Relaxed structures from a DFT study of the reaction N-SiH(NMe2)2* + NH3 + NH3 → N-SiH(NH2)(NMe2)* + HNMe2 + NH3 (co-reactant's ligand exchange; following N-H* + SiH(NMe2)3 → N-SiH(NMe2)2* + HNMe2; the grafted Si is bonded to one NH of the surface) on β-Si3N4(0001) with 6.0 NH2 and 6.0 NH per nm²

They can include metastable forms, forms that only their symmetry keeps from distorting, and reference structures, such as a clean host or a free molecule. Many lattices were held, and may come from another functional. Learned potentials proposed many of the starting structures, and made any amorphous part.

A slab (4 C, 63 H, 73 N and 46 Si atoms), relaxed in r2SCAN+rVV10 with the first 60 atoms held:
186
Lattice="13.1581 0 0 -6.5791 11.3953 0 0 0 27.5" pbc="T T F"
H 10.907 0.976 6
H 6.859 1.361 6
H 1.971 1.461 6
H 4.328 4.775 6
H 0.28 5.159 6
H 8.55 5.26 6
H -2.251 8.573 6
H 6.859 8.958 6
H 1.971 9.058 6
H 4.546 1.866 6.36
H -0.657 2.727 6.36
H 9.268 3.005 6.359
H -2.033 5.664 6.36
H 5.922 6.525 6.36
H 2.69 6.803 6.359
H 4.546 9.463 6.36
H -0.657 10.323 6.36
H -3.89 10.602 6.359
N 8.772 0 7.197
Si 10.487 0.212 7.197
Si 7.731 1.378 7.197
Si 1.52 2.207 7.197
N -0.203 2.392 7.197
N 4.609 2.426 7.197
N 8.752 2.779 7.197
N 2.193 3.798 7.197
Si 3.908 4.011 7.197
Si 1.152 5.177 7.197
Si 8.099 6.006 7.197
N -1.97 6.225 7.197
N 6.376 6.19 7.197
N 2.173 6.577 7.197
N -4.386 7.597 7.197
Si -2.672 7.809 7.197
Si 7.731 8.975 7.197
Si 1.52 9.804 7.197
N -0.203 9.989 7.197
N 4.609 10.023 7.197
N -4.406 10.375 7.197
N 4.386 0 8.649
N 10.985 1.02 8.649
N 1.97 1.372 8.649
N 6.782 1.406 8.649
Si 5.059 1.591 8.649
Si -1.152 2.42 8.649
Si 9.251 3.586 8.649
N -2.193 3.798 8.649
N 4.406 4.818 8.649
N 0.203 5.205 8.649
N 8.549 5.171 8.649
Si -1.52 5.39 8.649
Si 5.427 6.218 8.649
Si 2.672 7.384 8.649
N 4.386 7.597 8.649
N -2.173 8.617 8.649
N 1.97 8.969 8.649
N 6.782 9.003 8.649
Si 5.059 9.188 8.649
Si -1.152 10.017 8.649
Si -3.908 11.183 8.649
Si 10.493 0.201 10.102
Si 7.739 1.389 10.101
Si 1.505 2.207 10.102
N -0.22 2.394 10.095
N 4.614 2.412 10.093
N 8.76 2.792 10.094
N 2.192 3.799 10.133
Si 3.913 3.998 10.101
Si 1.159 5.189 10.102
Si 8.086 6.008 10.102
N -1.962 6.212 10.095
N 6.361 6.19 10.094
N 2.184 6.589 10.094
N -4.387 7.599 10.13
Si -2.666 7.798 10.102
Si 7.737 8.988 10.102
Si 1.506 9.803 10.104
N -0.219 9.988 10.094
N 4.617 10.009 10.095
N -4.401 10.39 10.094
N 2.193 11.393 10.128
N 6.792 1.421 11.549
N 4.383 -0.001 11.641
N 10.992 1.003 11.555
N 1.948 1.375 11.557
Si 5.075 1.583 11.552
Si -1.164 2.41 11.557
Si 9.245 3.603 11.556
N -2.193 3.801 11.649
N 4.414 4.798 11.555
N 0.217 5.224 11.558
N 8.535 5.178 11.555
Si -1.505 5.388 11.559
Si 5.42 6.204 11.557
Si 2.671 7.398 11.554
N -2.17 8.601 11.554
N 1.948 8.967 11.561
N 6.794 9.021 11.557
Si 5.075 9.186 11.557
Si -1.165 10.006 11.554
Si -3.913 11.199 11.555
N 4.389 7.596 11.652
N -0.159 2.426 12.939
N 4.565 2.444 12.936
N 8.744 2.731 12.936
N 6.426 6.219 12.938
N -2.011 6.257 12.941
N 2.198 6.51 12.942
N -0.165 10.017 12.934
N 4.555 10.053 12.939
N -4.403 10.324 12.939
Si 10.466 0.235 13.018
Si 7.716 1.366 13.015
Si 1.535 2.206 13.021
Si 3.901 4.012 13.013
Si 1.147 5.156 13.018
Si 8.122 6.009 13.019
Si -2.676 7.83 13.022
Si 7.728 8.961 13.016
Si 1.528 9.814 13.02
N 8.764 0.004 13.156
N 2.196 3.795 13.181
N -4.382 7.6 13.18
H 4.158 1.81 13.624
H 9.5 2.678 13.621
H -0.492 3.115 13.615
H -2.43 5.626 13.626
H 2.995 6.386 13.575
H 6.094 6.907 13.616
H 4.13 9.422 13.618
H -3.636 10.269 13.612
H -0.517 10.673 13.632
H 1.903 7.945 14.27
N 10.893 1.139 14.419
N 6.73 1.284 14.427
N 2.095 1.374 14.429
N 4.345 4.921 14.414
N 0.147 5.094 14.425
N 8.682 5.18 14.426
N -2.255 8.737 14.429
N 2.023 8.95 14.432
N 6.716 8.891 14.416
H 5.326 5.131 14.54
H 6.024 9.621 14.523
H 1.796 0.415 14.551
H 11.856 1.412 14.552
H 6.075 2.031 14.609
H 8.377 4.225 14.561
H -0.517 5.845 14.561
H -1.281 8.923 14.636
H 10.445 0.874 15.287
H 7.224 0.992 15.261
H 2.022 1.902 15.289
H 3.916 4.608 15.275
H 0.642 4.877 15.28
H 8.621 5.715 15.283
H -2.755 8.453 15.261
H 7.192 8.696 15.287
H 4.055 7.717 15.389
Si 1.836 9.46 16.057
H 2.01 10.934 16.098
H 5.653 11.175 16.375
C 3.982 7.659 16.475
H 3.721 6.622 16.744
H 0.56 7.125 16.708
H -1.133 7.635 16.766
N 0.289 9.204 16.767
H 4.984 7.856 16.889
H -1.574 10.193 16.905
N 3.008 8.598 16.987
C -0.123 7.867 17.136
H 4.535 10.193 17.056
H -0.147 11.225 17.083
N 5.151 10.988 17.237
C -0.555 10.24 17.317
H 5.841 10.689 17.919
H 9.919 0.499 18.222
H 8.479 1.262 18.157
H -0.129 7.728 18.229
C 2.886 8.542 18.433
H -0.625 10.163 18.414
N 9.036 0.626 18.72
H 2.553 7.548 18.771
H 2.182 9.298 18.788
H 3.855 8.743 18.915
H 9.255 1.124 19.576

A slab (4 C, 63 H, 73 N and 46 Si atoms), relaxed in r2SCAN+rVV10 with the first 60 atoms held:
186
Lattice="13.1581 0 0 -6.5791 11.3953 0 0 0 27.5" pbc="T T F"
H 10.907 0.976 6
H 6.859 1.361 6
H 1.971 1.461 6
H 4.328 4.775 6
H 0.28 5.159 6
H 8.55 5.26 6
H -2.251 8.573 6
H 6.859 8.958 6
H 1.971 9.058 6
H 4.546 1.866 6.36
H -0.657 2.727 6.36
H 9.268 3.005 6.359
H -2.033 5.664 6.36
H 5.922 6.525 6.36
H 2.69 6.803 6.359
H 4.546 9.463 6.36
H -0.657 10.323 6.36
H -3.89 10.602 6.359
N 8.772 0 7.197
Si 10.487 0.212 7.197
Si 7.731 1.378 7.197
Si 1.52 2.207 7.197
N -0.203 2.392 7.197
N 4.609 2.426 7.197
N 8.752 2.779 7.197
N 2.193 3.798 7.197
Si 3.908 4.011 7.197
Si 1.152 5.177 7.197
Si 8.099 6.006 7.197
N -1.97 6.225 7.197
N 6.376 6.19 7.197
N 2.173 6.577 7.197
N -4.386 7.597 7.197
Si -2.672 7.809 7.197
Si 7.731 8.975 7.197
Si 1.52 9.804 7.197
N -0.203 9.989 7.197
N 4.609 10.023 7.197
N -4.406 10.375 7.197
N 4.386 0 8.649
N 10.985 1.02 8.649
N 1.97 1.372 8.649
N 6.782 1.406 8.649
Si 5.059 1.591 8.649
Si -1.152 2.42 8.649
Si 9.251 3.586 8.649
N -2.193 3.798 8.649
N 4.406 4.818 8.649
N 0.203 5.205 8.649
N 8.549 5.171 8.649
Si -1.52 5.39 8.649
Si 5.427 6.218 8.649
Si 2.672 7.384 8.649
N 4.386 7.597 8.649
N -2.173 8.617 8.649
N 1.97 8.969 8.649
N 6.782 9.003 8.649
Si 5.059 9.188 8.649
Si -1.152 10.017 8.649
Si -3.908 11.183 8.649
Si 10.495 0.2 10.105
Si 7.738 1.387 10.103
Si 1.503 2.207 10.103
N -0.222 2.391 10.097
N 4.62 2.413 10.095
N 8.76 2.791 10.094
N 2.193 3.797 10.132
Si 3.915 3.997 10.101
Si 1.16 5.188 10.1
Si 8.086 6.01 10.1
N -1.963 6.212 10.094
N 6.361 6.189 10.093
N 2.182 6.59 10.093
N -4.386 7.599 10.128
Si -2.665 7.799 10.102
Si 7.738 8.989 10.101
Si 1.506 9.803 10.104
N -0.218 9.99 10.092
N 4.618 10.01 10.095
N -4.4 10.391 10.094
N 2.195 11.394 10.136
Si 9.243 3.606 11.548
N 4.384 0.003 11.64
N 10.992 0.996 11.566
N 1.943 1.373 11.558
N 6.799 1.417 11.558
Si 5.08 1.586 11.557
Si -1.167 2.407 11.559
N 4.414 4.798 11.556
N 0.216 5.218 11.554
N 8.536 5.181 11.553
Si -1.505 5.388 11.555
Si 5.418 6.205 11.554
Si 2.67 7.402 11.551
N 4.388 7.595 11.644
N -2.168 8.601 11.553
N 1.947 8.97 11.559
N 6.795 9.018 11.554
Si 5.075 9.182 11.554
Si -1.165 10.009 11.551
Si -3.912 11.199 11.555
N 10.963 3.799 11.651
N -0.16 2.443 12.946
N 4.564 2.449 12.937
N 8.734 2.73 12.924
N 6.423 6.221 12.936
N -2.014 6.254 12.936
N 2.195 6.506 12.928
N -0.161 10.028 12.925
N 4.555 10.043 12.934
N -4.399 10.323 12.937
Si 10.47 0.216 13.034
Si 7.716 1.359 13.033
Si 1.537 2.207 13.021
Si 3.9 4.019 13.016
Si 1.149 5.157 13.013
Si 8.118 6.013 13.016
Si -2.676 7.829 13.02
Si 7.726 8.963 13.015
Si 1.529 9.8 13.03
N 2.194 3.794 13.181
N -4.381 7.6 13.177
N 2.189 11.392 13.204
H 4.161 1.816 13.627
H -0.454 3.188 13.584
H -2.408 5.622 13.632
H 2.973 6.428 13.587
H 6.092 6.913 13.612
H 4.191 9.411 13.648
H -3.637 10.27 13.615
H -0.523 10.668 13.632
H 9.405 2.845 13.675
H 1.744 7.927 14.296
N 6.743 1.32 14.442
N 2.092 1.375 14.43
H 11.864 1.522 14.393
N 4.343 4.927 14.419
N 0.147 5.099 14.422
N 8.656 5.173 14.434
N -2.24 8.727 14.428
N 1.978 8.911 14.424
N 6.723 8.893 14.418
N 11.016 0.973 14.492
H 5.325 5.138 14.538
H 1.793 0.417 14.558
H 6.061 2.039 14.626
H 8.218 4.279 14.617
H -0.493 5.873 14.555
H -1.259 8.896 14.606
H 6.066 9.65 14.554
H 10.337 1.451 15.069
H 7.114 0.886 15.275
H 2.009 1.912 15.284
H 3.927 4.602 15.283
H 0.67 4.927 15.272
H 8.625 5.751 15.266
H -2.718 8.435 15.271
H 7.247 8.738 15.271
H 2.799 6.755 15.956
H 3.949 10.777 15.984
H 12.694 0.132 16.079
H 5.711 6.986 16.058
Si 1.984 9.441 16.063
H 0.904 10.448 16.275
N 3.463 10.124 16.591
C 2.388 6.883 16.962
N 1.578 8.083 17.047
H 4.121 9.468 17.015
N 6.476 11.166 16.961
H 7.13 6.712 17.108
C 6.049 6.958 17.095
H 0.736 0.3 17.176
H 1.785 5.992 17.2
H 6.171 9 17.264
H 5.529 6.139 17.605
H 12.359 0.023 17.658
H 3.238 6.907 17.664
N 5.732 8.215 17.747
C 1.098 8.312 18.397
H 0.502 9.227 18.439
H 0.462 7.478 18.723
C 6.15 8.239 19.138
H 1.92 8.406 19.127
H 7.221 8.009 19.282
H 5.95 9.224 19.564
H 5.573 7.503 19.709

A slab (4 C, 63 H, 73 N and 46 Si atoms), relaxed in r2SCAN+rVV10 with the first 60 atoms held:
186
Lattice="13.1581 0 0 -6.5791 11.3953 0 0 0 27.5" pbc="T T F"
H 10.907 0.976 6
H 6.859 1.361 6
H 1.971 1.461 6
H 4.328 4.775 6
H 0.28 5.159 6
H 8.55 5.26 6
H -2.251 8.573 6
H 6.859 8.958 6
H 1.971 9.058 6
H 4.546 1.866 6.36
H -0.657 2.727 6.36
H 9.269 3.005 6.359
H -2.033 5.664 6.36
H 5.922 6.525 6.36
H 2.689 6.803 6.359
H 4.546 9.463 6.36
H -0.657 10.323 6.36
H -3.89 10.602 6.359
N 8.772 0 7.197
Si 10.487 0.212 7.197
Si 7.731 1.379 7.197
Si 1.52 2.207 7.197
N -0.203 2.392 7.197
N 4.609 2.426 7.197
N 8.752 2.779 7.197
N 2.193 3.798 7.197
Si 3.908 4.011 7.197
Si 1.152 5.177 7.197
Si 8.099 6.006 7.197
N -1.97 6.225 7.197
N 6.376 6.191 7.197
N 2.173 6.577 7.197
N -4.386 7.597 7.197
Si -2.672 7.809 7.197
Si 7.731 8.975 7.197
Si 1.52 9.804 7.197
N -0.203 9.989 7.197
N 4.609 10.023 7.197
N -4.406 10.375 7.197
N 4.386 0 8.649
N 10.985 1.02 8.649
N 1.97 1.372 8.649
N 6.783 1.406 8.649
Si 5.059 1.591 8.649
Si -1.152 2.42 8.649
Si 9.251 3.586 8.649
N -2.193 3.799 8.649
N 4.406 4.818 8.649
N 0.203 5.205 8.649
N 8.549 5.171 8.649
Si -1.52 5.389 8.649
Si 5.427 6.218 8.649
Si 2.672 7.384 8.649
N 4.386 7.597 8.649
N -2.173 8.617 8.649
N 1.97 8.969 8.649
N 6.782 9.003 8.649
Si 5.059 9.188 8.649
Si -1.152 10.017 8.649
Si -3.908 11.183 8.649
Si 10.493 0.2 10.1
Si 7.739 1.389 10.1
Si 1.505 2.207 10.102
N -0.219 2.394 10.094
N 4.614 2.412 10.093
N 8.761 2.791 10.094
N 2.193 3.799 10.133
Si 3.914 3.998 10.1
Si 1.159 5.189 10.102
Si 8.086 6.008 10.1
N -1.96 6.212 10.094
N 6.36 6.189 10.094
N 2.183 6.59 10.096
N -4.387 7.598 10.125
Si -2.665 7.797 10.101
Si 7.738 8.987 10.1
Si 1.506 9.803 10.104
N -0.218 9.988 10.094
N 4.615 10.009 10.095
N -4.401 10.39 10.093
N 2.193 11.393 10.131
N 6.791 1.42 11.55
N 10.993 1.004 11.553
N 1.948 1.374 11.557
Si 5.073 1.58 11.551
Si -1.164 2.412 11.555
Si 9.245 3.605 11.554
N -2.193 3.802 11.649
N 4.413 4.798 11.556
N 0.218 5.223 11.559
N 8.534 5.177 11.552
Si -1.504 5.39 11.559
Si 5.422 6.204 11.559
Si 2.671 7.4 11.556
N -2.168 8.598 11.552
N 1.949 8.969 11.564
N 6.793 9.019 11.552
Si 5.076 9.185 11.555
Si -1.165 10.002 11.555
Si -3.915 11.195 11.555
N -2.196 11.392 11.642
N 4.389 7.596 11.654
N -0.16 2.431 12.939
N 4.56 2.44 12.935
N 8.743 2.734 12.934
N 6.426 6.215 12.94
N -2.003 6.259 12.942
N 2.196 6.516 12.948
N -0.162 10.016 12.935
N 4.555 10.055 12.935
N -4.407 10.322 12.939
Si 10.468 0.235 13.013
Si 7.717 1.37 13.013
Si 1.534 2.208 13.018
Si 3.902 4.011 13.013
Si 1.147 5.159 13.019
Si 8.124 6.009 13.017
Si -2.679 7.829 13.021
Si 7.722 8.955 13.015
Si 1.53 9.819 13.022
N 8.767 0.008 13.162
N 2.195 3.795 13.183
N -4.382 7.598 13.157
H 4.154 1.806 13.624
H 9.495 2.691 13.623
H -0.487 3.133 13.606
H -2.426 5.629 13.627
H 2.994 6.387 13.576
H 6.106 6.911 13.617
H 4.153 9.424 13.626
H -3.635 10.258 13.604
H -0.52 10.665 13.636
H 1.896 7.96 14.297
N 10.899 1.143 14.415
N 6.727 1.295 14.427
N 2.079 1.361 14.428
N 4.348 4.917 14.414
N 0.149 5.095 14.428
N 8.695 5.192 14.427
N -2.264 8.731 14.428
N 6.721 8.866 14.416
N 2.027 8.966 14.445
H 1.75 0.408 14.52
H 11.862 1.427 14.529
H 5.328 5.141 14.53
H 6.045 9.61 14.527
H 6.075 2.053 14.578
H 8.373 4.248 14.591
H -0.52 5.843 14.559
H -1.292 8.892 14.65
H -2.834 8.553 15.248
H 10.457 0.861 15.279
H 7.251 1.077 15.265
H 1.969 1.879 15.291
H 3.932 4.592 15.277
H 0.652 4.896 15.283
H 8.658 5.753 15.269
H 7.257 8.737 15.269
H 4.028 7.601 15.356
Si 1.937 9.496 16.069
H 2.126 10.971 16.122
H 5.801 11.292 16.243
H -3.937 10.362 16.275
C 3.994 7.589 16.445
H -1.418 10.236 16.608
H -0.909 7.646 16.731
H 3.607 6.606 16.763
H 5.027 7.671 16.81
N -4.389 9.637 16.826
N 0.453 9.268 16.911
H 4.916 10.108 16.914
H 0.781 7.203 17.032
N 3.178 8.675 16.95
H -5.334 9.972 17.039
H -0.066 11.292 17.039
N 5.738 10.698 17.067
C -0.504 10.307 17.218
C 0.006 7.939 17.27
H -3.885 9.594 17.706
H 5.504 11.313 17.841
H -0.205 7.867 18.348
H -0.804 10.26 18.276
C 3.16 8.727 18.4
H 2.572 9.58 18.748
H 2.721 7.817 18.842
H 4.18 8.825 18.797

A slab (4 C, 63 H, 73 N and 46 Si atoms), relaxed in r2SCAN+rVV10 with the first 60 atoms held:
186
Lattice="13.1581 0 0 -6.5791 11.3953 0 0 0 27.5" pbc="T T F"
H 10.907 0.976 6
H 6.859 1.361 6
H 1.971 1.461 6
H 4.328 4.775 6
H 0.28 5.159 6
H 8.55 5.26 6
H -2.251 8.573 6
H 6.859 8.958 6
H 1.971 9.058 6
H 4.546 1.866 6.36
H -0.657 2.727 6.36
H 9.269 3.005 6.359
H -2.033 5.664 6.36
H 5.922 6.525 6.36
H 2.689 6.803 6.359
H 4.546 9.463 6.36
H -0.657 10.323 6.36
H -3.89 10.602 6.359
N 8.772 0 7.197
Si 10.487 0.212 7.197
Si 7.731 1.379 7.197
Si 1.52 2.207 7.197
N -0.203 2.392 7.197
N 4.609 2.426 7.197
N 8.752 2.779 7.197
N 2.193 3.798 7.197
Si 3.908 4.011 7.197
Si 1.152 5.177 7.197
Si 8.099 6.006 7.197
N -1.97 6.225 7.197
N 6.376 6.191 7.197
N 2.173 6.577 7.197
N -4.386 7.597 7.197
Si -2.672 7.809 7.197
Si 7.731 8.975 7.197
Si 1.52 9.804 7.197
N -0.203 9.989 7.197
N 4.609 10.023 7.197
N -4.406 10.375 7.197
N 4.386 0 8.649
N 10.985 1.02 8.649
N 1.97 1.372 8.649
N 6.783 1.406 8.649
Si 5.059 1.591 8.649
Si -1.152 2.42 8.649
Si 9.251 3.586 8.649
N -2.193 3.799 8.649
N 4.406 4.818 8.649
N 0.203 5.205 8.649
N 8.549 5.171 8.649
Si -1.52 5.389 8.649
Si 5.427 6.218 8.649
Si 2.672 7.384 8.649
N 4.386 7.597 8.649
N -2.173 8.617 8.649
N 1.97 8.969 8.649
N 6.782 9.003 8.649
Si 5.059 9.188 8.649
Si -1.152 10.017 8.649
Si -3.908 11.183 8.649
Si 10.494 0.2 10.104
Si 7.739 1.387 10.101
Si 1.503 2.208 10.101
N -0.221 2.394 10.096
N 4.615 2.413 10.093
N 8.761 2.791 10.096
N 2.192 3.799 10.132
Si 3.913 3.998 10.1
Si 1.159 5.19 10.101
Si 8.088 6.009 10.1
N -1.961 6.212 10.095
N 6.362 6.188 10.094
N 2.183 6.591 10.095
N -4.385 7.599 10.129
Si -2.664 7.798 10.101
Si 7.739 8.988 10.1
Si 1.506 9.802 10.106
N -0.219 9.988 10.094
N 4.617 10.008 10.093
N -4.401 10.391 10.093
N 2.194 11.393 10.128
N 4.382 0.002 11.64
N 10.992 0.998 11.56
N 1.947 1.377 11.555
N 6.793 1.419 11.55
Si 5.076 1.585 11.552
Si -1.167 2.404 11.558
Si 9.247 3.604 11.553
N 4.414 4.798 11.555
N 0.218 5.226 11.558
N 8.539 5.181 11.554
Si -1.503 5.389 11.557
Si 5.419 6.203 11.554
Si 2.671 7.401 11.554
N 4.39 7.593 11.647
N -2.169 8.602 11.553
N 1.946 8.968 11.566
N 6.796 9.014 11.553
Si 5.076 9.182 11.552
Si -1.165 10.009 11.555
Si -3.914 11.201 11.553
N -2.192 3.801 11.652
N -0.156 2.437 12.94
N 4.563 2.445 12.936
N 8.734 2.737 12.931
N 6.424 6.215 12.938
N -2.012 6.258 12.938
N 2.201 6.513 12.944
N -0.165 10.028 12.934
N 4.559 10.047 12.925
N -4.406 10.326 12.936
Si 10.472 0.221 13.034
Si 7.715 1.364 13.018
Si 1.537 2.209 13.017
Si 3.902 4.015 13.013
Si 1.15 5.16 13.015
Si 8.12 6.011 13.016
Si -2.679 7.831 13.017
Si 7.724 8.964 13.015
Si 1.527 9.818 13.028
N 8.767 0.007 13.159
N 2.197 3.798 13.181
N -4.386 7.6 13.18
H 4.15 1.811 13.621
H -0.474 3.15 13.6
H -2.423 5.626 13.626
H 2.996 6.393 13.578
H 6.088 6.903 13.615
H 4.2 9.423 13.645
H -3.647 10.283 13.617
H -0.517 10.68 13.636
H 9.404 2.813 13.69
H 1.895 7.94 14.269
N 6.729 1.3 14.434
N 2.102 1.379 14.423
N 4.34 4.926 14.417
N 0.145 5.1 14.424
N 8.675 5.187 14.437
N -2.255 8.733 14.426
N 1.993 8.945 14.446
N 6.721 8.902 14.423
N 10.984 0.957 14.496
H 11.876 1.435 14.466
H 5.322 5.134 14.548
H 1.778 0.432 14.564
H 6.071 2.06 14.552
H 8.319 4.258 14.62
H -0.503 5.867 14.551
H -1.278 8.909 14.632
H 6.082 9.672 14.574
H 10.3 1.466 15.05
H 7.299 1.178 15.265
H 2.041 1.922 15.275
H 3.91 4.6 15.273
H 0.654 4.908 15.278
H 8.628 5.761 15.27
H -2.757 8.449 15.257
H 7.214 8.666 15.275
H 4.175 7.979 15.462
Si 1.754 9.415 16.073
H 1.895 10.891 16.154
H 11.258 0.17 16.536
H 9.923 3.456 16.526
N 9.353 2.616 16.57
C 4.125 7.955 16.551
H -1.166 7.514 16.715
N 0.21 9.124 16.785
H -1.695 10.044 16.806
H 4.23 6.907 16.868
H 0.541 7.059 16.871
H 4.996 8.507 16.944
H -0.321 11.143 16.918
N 2.878 8.515 17.025
H 8.498 2.873 17.052
H 9.848 1.944 17.164
C -0.207 7.796 17.177
C -0.689 10.164 17.232
N 11.053 0.157 17.538
H 3.886 10.736 17.681
H 5.343 11.377 18.031
H -0.331 7.715 18.27
H -0.79 10.167 18.33
C 2.75 8.44 18.465
H 2.708 7.397 18.812
H 1.838 8.943 18.796
H 3.605 8.912 18.976

A slab (4 C, 63 H, 73 N and 46 Si atoms), relaxed in r2SCAN+rVV10 with the first 60 atoms held:
186
Lattice="13.1581 0 0 -6.5791 11.3953 0 0 0 27.5" pbc="T T F"
H 10.907 0.976 6
H 6.859 1.361 6
H 1.971 1.461 6
H 4.328 4.775 6
H 0.28 5.159 6
H 8.55 5.26 6
H -2.251 8.573 6
H 6.859 8.958 6
H 1.971 9.058 6
H 4.546 1.866 6.36
H -0.657 2.727 6.36
H 9.269 3.005 6.359
H -2.033 5.664 6.36
H 5.922 6.525 6.36
H 2.689 6.803 6.359
H 4.546 9.463 6.36
H -0.657 10.323 6.36
H -3.89 10.602 6.359
N 8.772 0 7.197
Si 10.487 0.212 7.197
Si 7.731 1.379 7.197
Si 1.52 2.207 7.197
N -0.203 2.392 7.197
N 4.609 2.426 7.197
N 8.752 2.779 7.197
N 2.193 3.798 7.197
Si 3.908 4.011 7.197
Si 1.152 5.177 7.197
Si 8.099 6.006 7.197
N -1.97 6.225 7.197
N 6.376 6.191 7.197
N 2.173 6.577 7.197
N -4.386 7.597 7.197
Si -2.672 7.809 7.197
Si 7.731 8.975 7.197
Si 1.52 9.804 7.197
N -0.203 9.989 7.197
N 4.609 10.023 7.197
N -4.406 10.375 7.197
N 4.386 0 8.649
N 10.985 1.02 8.649
N 1.97 1.372 8.649
N 6.783 1.406 8.649
Si 5.059 1.591 8.649
Si -1.152 2.42 8.649
Si 9.251 3.586 8.649
N -2.193 3.799 8.649
N 4.406 4.818 8.649
N 0.203 5.205 8.649
N 8.549 5.171 8.649
Si -1.52 5.389 8.649
Si 5.427 6.218 8.649
Si 2.672 7.384 8.649
N 4.386 7.597 8.649
N -2.173 8.617 8.649
N 1.97 8.969 8.649
N 6.782 9.003 8.649
Si 5.059 9.188 8.649
Si -1.152 10.017 8.649
Si -3.908 11.183 8.649
Si 10.494 0.2 10.103
Si 7.74 1.387 10.101
Si 1.504 2.209 10.101
N -0.221 2.394 10.094
N 4.618 2.413 10.095
N 8.761 2.792 10.097
N 2.192 3.799 10.133
Si 3.914 3.997 10.1
Si 1.159 5.191 10.101
Si 8.086 6.009 10.1
N -1.961 6.212 10.094
N 6.361 6.189 10.094
N 2.18 6.593 10.095
N -4.385 7.598 10.13
Si -2.665 7.798 10.101
Si 7.739 8.988 10.101
Si 1.507 9.803 10.106
N -0.218 9.988 10.092
N 4.616 10.008 10.093
N -4.4 10.391 10.094
N 2.195 11.393 10.128
Si 5.075 9.18 11.55
N 4.385 0.002 11.641
N 10.992 0.998 11.556
N 1.952 1.377 11.555
N 6.801 1.418 11.553
Si 5.083 1.585 11.555
Si -1.168 2.406 11.554
Si 9.243 3.606 11.556
N 4.413 4.798 11.555
N 0.215 5.224 11.557
N 8.534 5.182 11.556
Si -1.506 5.388 11.556
Si 5.416 6.204 11.553
Si 2.666 7.404 11.556
N 4.385 7.593 11.645
N -2.169 8.603 11.553
N 1.944 8.972 11.568
N 6.795 9.014 11.554
Si -1.163 10.009 11.551
Si -3.911 11.201 11.554
N -2.195 3.8 11.654
N 4.572 2.449 12.935
N -0.147 2.45 12.928
N 8.731 2.74 12.939
N 6.42 6.219 12.936
N -2.021 6.257 12.935
N 2.188 6.517 12.943
N -0.163 10.028 12.93
N 4.562 10.046 12.922
N -4.408 10.329 12.938
Si 10.478 0.22 13.033
Si 7.719 1.363 13.027
Si 1.545 2.212 13.016
Si 3.909 4.016 13.016
Si 1.15 5.157 13.013
Si 8.114 6.015 13.017
Si -2.685 7.832 13.015
Si 7.719 8.968 13.02
Si 1.529 9.817 13.035
N 8.774 0.004 13.178
N 2.202 3.801 13.185
N -4.39 7.605 13.181
H 4.191 1.815 13.637
H -0.465 3.16 13.59
H -2.453 5.625 13.611
H 2.983 6.42 13.578
H 6.078 6.897 13.618
H -3.651 10.284 13.623
H -0.509 10.704 13.614
H 9.408 2.826 13.692
H 4.256 9.419 13.662
H 11.955 1.41 14.332
N 6.743 1.266 14.433
N 2.089 1.379 14.43
N 4.354 4.919 14.419
N 0.132 5.099 14.42
N 8.68 5.205 14.436
H 1.714 7.966 14.374
N -2.235 8.734 14.419
N 6.719 8.905 14.432
N 11.05 0.967 14.461
H 5.337 5.123 14.544
H -0.507 5.88 14.521
H -1.252 8.943 14.533
N 1.939 8.954 14.472
H 1.767 0.429 14.557
H 8.354 4.271 14.645
H 6.094 9.683 14.603
H 6.115 2.012 14.687
H 10.461 1.587 15.011
H 7.187 0.802 15.218
H 2 1.92 15.281
H 3.933 4.588 15.278
H 0.647 4.946 15.279
H 8.676 5.783 15.266
H -2.649 8.407 15.283
H 7.217 8.653 15.276
H -1.958 3.929 15.668
H 2.566 6.621 15.656
Si 2.372 9.503 16.032
H 3.731 10.106 16.033
H 12.011 0.487 16.344
N 10.66 3.329 16.288
H -0.33 9.559 16.604
C 2.746 6.821 16.712
N 1.387 10.758 16.692
H 11.33 2.753 16.803
H -0.658 11.286 16.82
H 3.831 6.7 16.887
H 9.556 0.689 17.031
H 10.206 3.938 16.959
H 0.307 0.667 17.07
N 2.264 8.133 17.086
C 0.024 10.469 17.095
N 12.467 0.794 17.207
H 7.956 1.422 17.161
H 2.231 6.043 17.296
C 8.535 0.511 17.372
H 12.193 0.139 17.932
H -0.059 10.316 18.184
H 8.55 0.383 18.468
C 2.435 8.374 18.507
H 3.488 8.284 18.826
H 2.087 9.375 18.772
H 1.853 7.65 19.093
